{"formula": "InAgSSe", "sg": "R-3m", "case": "using the YAgSSe cell parameters", "xc": "r²SCAN", "average distance from each atom to its closest neighbor [angstrom]": 2.659, "average of the 7 shortest interatomic distances from the In site [angstrom]": 2.888}